First-principles data

HSE06+D3 gives a two-dimensional crystal of Bi2S2Se (R-3m, rhombohedral) (thickness 1 layer) a cleaving energy of 0.2 J m⁻².

DFT-PBEsol gives Ti_{Zr}^0 (site 2 of 2) in HfZr2Ti2N5 (I4mm, tetragonal) (50-atom supercell, elemental reference states) a formation enthalpy of 0.0 eV.

DFT-PBEsol predicts that Mn_{W}^0 in Ti5WMn4 (P4/mmm, tetragonal) (40-site supercell) (remark: doubtful) has a spin polarization P close to the Fermi level of -17.66 % and a maximum local spin moment of 1.906 μB.

DFT (r2SCAN) gives V_{Pd}^0 (14-fold site) in MgYPd5P2 (P4/mmm, tetragonal) (36-site supercell) a mean radial shift ⟨Δr⟩ of the defect's first neighbours (negative if inward) of -0.012 angstrom and a largest atomic shift in the host crystal of 0.050 angstrom.

hybrid DFT (HSE06) gives the RaAg2SnSe4(010) surface (I222, orthorhombic) (11.3 Å thick film) a mean NN distance of 2.649 angstrom, a distance between the top and bottom atomic planes of the slab of 10.88 angstrom and a closest atom–atom distance of 2.526 angstrom.

TM predicts that SrRh2Bi2 (P2_1/m, monoclinic) (remark: doubtful: it includes the strain energy of another functional's geometry) has a ΔE_f of -0.4 eV/atom.

DFT (r2SCAN) predicts that the InGa3P2As2(010) surface (Cm, monoclinic) (4.0 Å thick film) has an E_vac − E_CBM of 3.6 eV.

PET-MAD-S 1.6 (machine-learned potential) gives RaBiO2I (Cmcm, orthorhombic) (remark: without LO-TO splitting) a highest Γ-point phonon frequency of 517 cm⁻¹.

DFT-PBEsol gives Rh3Ni (Pmmm, orthorhombic) a D(E) averaged from about 0.2 eV below to about 0.2 eV above E_F of 1.553 states/eV per atom, a Fermi-surface average of v_F of 2.817 10⁵ m/s, a shear modulus (VRH average) of 142.7 GPa, a VRH Young's modulus of 365.7 GPa, an isotropic Poisson ratio (VRH) of 0.282 and a polycrystalline longitudinal elastic wave velocity v_l of 6.277 km/s.

DFT-PBEsol gives Ni2Ge (dinickel germanide) (P-62m, hexagonal) a ΔE_f of -0.3 eV/atom. Measurements on Ni2Ge (Pnma) find a formation enthalpy of -26.3 kcal/mol (298 K).

DFT (LDA) gives S_{Se}^0 in Sn2SSe (R3m, rhombohedral) (28-atom supercell, elemental reference states) (remark: doubtful: it includes the strain energy of another functional's geometry) a formation enthalpy of -0.1 eV.

DFT-PBEsol gives Pd_{Sc}^0 (site 1 of 3) in Sc5PdNi4 (P4/mmm, tetragonal) (40-atom supercell, elemental reference states) a formation enthalpy of 0.4 eV.

SOGGA predicts that Hf substituting for Pb in rock-salt PbSe (Fm-3m) (1 in 16) (remark: doubtful: it includes the strain energy of another functional's geometry) has a substitutional energy of -0.6 eV.

DFT-PBEsol predicts that V_{In}^0 in TmNi4In (F-43m, cubic) (24-site supercell) has a spin polarization P close to the Fermi level of -57.54 % and a maximum local spin moment of 1.487 μB.

hybrid DFT (HSE06) gives V_{Br}^0 in NbOBrI2 (C2/m, monoclinic) (30-site supercell) (remark: doubtful: differences from other cells or methods may come from unequal k-meshes, smearings or other settings) a maximum local spin moment of 0.458 μB.

DFT-PBEsol gives the UPtGe(100) surface (Imm2, orthorhombic) (6.5 Å thick film) a surface energy of 1.7 J m⁻².

DFT-PBEsol gives the (010) surface of Ca2AlBiO6 (P21/c) (8.4 Å film) a calculated electronic band gap of 0.6 eV.

hybrid DFT (HSE06) gives the LaPd4Sn2(001) surface (P4_2/mnm, tetragonal) (10.6 Å thick film) a D(E) averaged from about 0.2 eV below to about 0.2 eV above E_F of 0.604 states/eV per atom.

DFT-PBEsol gives the NiV2Se4(010) surface (C2/m, monoclinic) (5.0 Å thick film) a surface energy of 0.6 J m⁻².

r²SCAN+SOC predicts that Pt4Zn2CdAl (Amm2, orthorhombic) (remark: doubtful: it includes the strain energy of another functional's geometry) has a ΔE_f of -0.6 eV/atom.

SevenNet-0 (machine-learned potential) gives Cu_{Rh} in TaRh2Zn (I4/mmm, tetragonal) (substituted fraction x = 1/16) a substitutional energy of 1.1 eV.

HSE12s gives Cd substituting for Au in AuAg2Sn (I-4m2) (1 in 8) a D(E) averaged from about 0.4 eV below to about 0.4 eV above E_F of 0.258 states/eV per atom.

DFT (r2SCAN) predicts that TiMnRh2 (P4/mmm) has a calculated electronic band gap of 0.0 eV.

HISS gives the (001) facet of BaTiO3 (BTO) (P2_1/m, monoclinic) (6.3 Å thick film) an E_vac − E_CBM of 0.9 eV. In the lab, BaTiO3 (P4mm) shows an electron affinity of 3.82 eV.

r²SCAN+rVV10 predicts that Al substituting for Zn (site 4 of 4) in Ir3Zn7 (P-1) (1 in 21) has a substitutional energy of -0.5 eV.

hybrid DFT (HSE06) gives the Mg2Pd4In3(11-20) surface (P-3m1, trigonal) (6.8 Å thick film) a work function Φ of 4.2 eV.

hybrid DFT (HSE06) predicts that the (010) surface of YPd6Zn5 (Cmmm) (12.3 Å film) (remark: doubtful: it includes the strain energy of another functional's geometry) has a surface energy of 1.3 J m⁻².

r²SCAN+D3(BJ) predicts that Ge_{i}^0 in LaGeI (P-3m1, trigonal) (24-site supercell) has a largest atomic shift in the host crystal of 1.278 angstrom.

AM05 gives Y_{La} in LaGe2NbO8 (I-4, tetragonal) (substituted fraction x = 1/4) a calculated largest energy gap near the Fermi level of 2.668 eV and a calculated occupied-unoccupied gap of 2.668 eV.

DFT (r2SCAN) predicts that the CdHg4Se2Te3(11-20) surface (R3m, rhombohedral) (6.8 Å thick film) has a calculated electronic band gap of 1.1 eV.

DFT-PBEsol gives LiLa2ReO6 (P21/c) an atomic volume of 12 Å³/atom.

LDA (VWN) gives BaSr2CaO4 (P4/mmm) a hole effective mass m_h* harmonically averaged over directions of 0.830 m_0.